Rh(CH3C(O)CHC(CH2)O)(acac)2 adsorbed on Rh(111) precovered with 23.5 B per nm², 1.57 nm² cell, acac: acetylacetonate by rev-vdW-DF2 (remark: the surface itself rearranges; the layer rearranges into a higher form than its reference, and a lower one may exist; the layer has a lower arrangement that the search missed; the search may have missed a lower arrangement of the layer) → shortest Rh-B distance (adsorbate Rh, surface B) 2.10 Å, shortest C-B distance (adsorbate C, surface B) 1.59 Å, shortest O-B distance (adsorbate O, surface B) 1.37 Å, r_max(C–C), adsorbate-internal bonds 1.56 Å, longest rhodium-oxygen bond length in the adsorbate 2.23 Å, longest carbon-oxygen bond length in the adsorbate 1.46 Å